{"compound": "MgIn₃", "space_group": "P4/mmm, no. 123", "method": "DFT-PBE", "mass per unit volume [g/cm³]": 5.97, "E_compound − E_competing phases [meV atom⁻¹]": 10, "E_coh [eV atom⁻¹]": 2.15, "electronic DOS g(EF) [per eV per atom]": 0.48}
{"compound": "Ba₃Sn₈", "space_group": "P3̄m1, no. 164", "method": "DFT (LDA)", "mass per unit volume [g/cm³]": 5.89, "electronic DOS g(EF) [per eV per atom]": 0.45}
{"compound": "LiFeSi₂O₆", "space_group": "P4̄, no. 81", "method": "r2SCAN+U", "mass per unit volume [g/cm³]": 1.59, "E_compound − E_competing phases [meV atom⁻¹]": 95}
{"compound": "LiMg₂MnH₆", "space_group": "P3̄m1, no. 164", "method": "DFT-r2SCAN", "mass per unit volume [g/cm³]": 2.13, "E_coh [eV atom⁻¹]": 2.47}
{"compound": "HfCuSiAs", "space_group": "P4/nmm, no. 129", "method": "DFT-r2SCAN", "mass per unit volume [g/cm³]": 9.03, "E_compound − E_competing phases [meV atom⁻¹]": 11, "E_coh [eV atom⁻¹]": 5.04, "electronic DOS g(EF) [per eV per atom]": 0.15}
{"compound": "Ba₂Zn", "space_group": "I4/mmm, no. 139", "method": "DFT-r2SCAN", "mass per unit volume [g/cm³]": 4.30, "E_coh [eV atom⁻¹]": 2.00, "electronic DOS g(EF) [per eV per atom]": 1.08}
{"compound": "Pb2MnSiO6", "space_group": "C2/c", "method": "r2SCAN+U", "mass per unit volume [g/cm³]": 7.07, "E_compound − E_competing phases [meV atom⁻¹]": 107}
{"compound": "MnCr₂O₆", "space_group": "P2₁, no. 4", "method": "r2SCAN+U", "mass per unit volume [g/cm³]": 5.00, "electronic DOS g(EF) [per eV per atom]": 0.094}
{"compound": "Sc₄HgF₂", "space_group": "P3̄m1, no. 164", "method": "DFT-r2SCAN", "mass per unit volume [g/cm³]": 5.08, "E_compound − E_competing phases [meV atom⁻¹]": 185, "E_coh [eV atom⁻¹]": 4.24, "electronic DOS g(EF) [per eV per atom]": 0.34}
{"compound": "Pb₂CuTeO₆", "space_group": "I4/m, no. 87", "method": "r2SCAN+rVV10", "mass per unit volume [g/cm³]": 9.12, "E_compound − E_competing phases [meV atom⁻¹]": 49, "E_coh [eV atom⁻¹]": 4.16}
{"compound": "Hf₂NbB₄N", "space_group": "P6₃/mmc, no. 194", "method": "DFT-r2SCAN", "mass per unit volume [g/cm³]": 10.46, "E_compound − E_competing phases [meV atom⁻¹]": 18, "E_coh [eV atom⁻¹]": 7.25, "electronic DOS g(EF) [per eV per atom]": 0.11}
{"compound": "Th2SeS2", "space_group": "Pnma", "system": "no spin", "method": "r2SCAN+rVV10", "mass per unit volume [g/cm³]": 8.32, "E_coh [eV atom⁻¹]": 6.47, "electronic DOS g(EF) [per eV per atom]": 0.444}
{"compound": "CsPaF₆", "space_group": "R3̄, no. 148", "method": "DFT-PBEsol", "mass per unit volume [g/cm³]": 4.99}
{"compound": "LuCrO4", "space_group": "I41/amd", "method": "DFT-PBE", "mass per unit volume [g/cm³]": 6.21, "E_compound − E_competing phases [meV atom⁻¹]": -36, "E_coh [eV atom⁻¹]": 6.05, "electronic DOS g(EF) [per eV per atom]": 0.63}
{"compound": "TlOsCl₆", "space_group": "F4̄3m, no. 216", "method": "DFT-r2SCAN", "mass per unit volume [g/cm³]": 4.28, "E_compound − E_competing phases [meV atom⁻¹]": -56, "E_coh [eV atom⁻¹]": 3.07}
{"compound": "PbPtF₆", "space_group": "R3̄m, no. 166", "method": "r2SCAN+rVV10", "mass per unit volume [g/cm³]": 8.03, "E_compound − E_competing phases [meV atom⁻¹]": 15, "E_coh [eV atom⁻¹]": 3.83, "measured": "density 7.98 g/cm³ (BaGeF6 type, powder)"}
{"compound": "Ti₂MoAl", "space_group": "P4/mmm, no. 123", "method": "DFT-PBE", "mass per unit volume [g/cm³]": 5.61, "E_coh [eV atom⁻¹]": 5.41, "electronic DOS g(EF) [per eV per atom]": 0.64}
{"compound": "ordered Hg₀.₅Cd₀.₅Se", "space_group": "Pna2₁, no. 33", "method": "r2SCAN+rVV10", "mass per unit volume [g/cm³]": 6.81, "E_compound − E_competing phases [meV atom⁻¹]": 19, "E_coh [eV atom⁻¹]": 2.34}
{"compound": "wulfenite (lead molybdenum oxide)", "space_group": "I4₁/a, no. 88", "method": "r2SCAN+U", "mass per unit volume [g/cm³]": 6.79, "E_compound − E_competing phases [meV atom⁻¹]": -85, "measured": "density 6.8 g/cm³ (wulfenite, specific gravity)"}
{"compound": "CsScSiO₄", "space_group": "F4̄3m, no. 216", "method": "DFT-r2SCAN", "mass per unit volume [g/cm³]": 3.19, "E_compound − E_competing phases [meV atom⁻¹]": 57, "E_coh [eV atom⁻¹]": 6.04}
{"compound": "Cu₄Hf₃O₈", "space_group": "R3̄m, no. 166", "method": "DFT-r2SCAN", "mass per unit volume [g/cm³]": 7.30, "E_compound − E_competing phases [meV atom⁻¹]": 191, "E_coh [eV atom⁻¹]": 6.12}
{"compound": "Li6NH3", "space_group": "Pm-3n", "method": "DFT-PBE", "mass per unit volume [g/cm³]": 0.81, "E_compound − E_competing phases [meV atom⁻¹]": 80, "E_coh [eV atom⁻¹]": 2.50}
{"compound": "gamma-palladous chloride", "space_group": "P2₁/c, no. 14", "method": "r2SCAN+rVV10", "mass per unit volume [g/cm³]": 4.53, "E_coh [eV atom⁻¹]": 3.07, "measured": "PdCl2 (phase not stated): density 4 g/cm³ (291 K), cohesive energy 2.83 eV per atom (heats of formation)"}
{"compound": "ordered Ga₀.₅Al₀.₅SiO₃", "space_group": "P1, no. 1", "method": "DFT-r2SCAN", "mass per unit volume [g/cm³]": 2.81, "E_coh [eV atom⁻¹]": 6.00}
{"compound": "chromium orthoniobate", "space_group": "Imma, no. 74", "method": "r2SCAN+U", "mass per unit volume [g/cm³]": 5.42, "E_compound − E_competing phases [meV atom⁻¹]": 18}
{"compound": "V2O5", "space_group": "Cc", "method": "r2SCAN+U", "mass per unit volume [g/cm³]": 3.21, "E_compound − E_competing phases [meV atom⁻¹]": 12, "measured": "V2O5 (Pmmn): density 3.36 g/cm³ (293 K)"}
{"compound": "Ti₃Mn", "space_group": "Pm3̄n, no. 223", "method": "DFT-PBEsol", "mass per unit volume [g/cm³]": 5.55, "electronic DOS g(EF) [per eV per atom]": 1.89}
{"compound": "AgSeO₃", "space_group": "Pnma, no. 62", "method": "DFT-r2SCAN", "mass per unit volume [g/cm³]": 5.65, "E_compound − E_competing phases [meV atom⁻¹]": 34, "E_coh [eV atom⁻¹]": 3.34}
{"compound": "KNa₂BN₂", "space_group": "I4/mmm, no. 139", "method": "r2SCAN+rVV10", "mass per unit volume [g/cm³]": 2.30, "E_compound − E_competing phases [meV atom⁻¹]": -37, "E_coh [eV atom⁻¹]": 3.86}
{"compound": "CuHgTeBr", "space_group": "Pmma, no. 51", "method": "r2SCAN+rVV10", "mass per unit volume [g/cm³]": 6.86, "E_compound − E_competing phases [meV atom⁻¹]": 30, "E_coh [eV atom⁻¹]": 2.49}
{"compound": "Ti₂VH₇", "space_group": "P3̄m1, no. 164", "method": "DFT-PBEsol", "mass per unit volume [g/cm³]": 4.20, "electronic DOS g(EF) [per eV per atom]": 0.33}
{"compound": "YAlF₆", "space_group": "Imma, no. 74", "method": "DFT-PBE", "mass per unit volume [g/cm³]": 2.43, "E_compound − E_competing phases [meV atom⁻¹]": 14, "E_coh [eV atom⁻¹]": 5.63}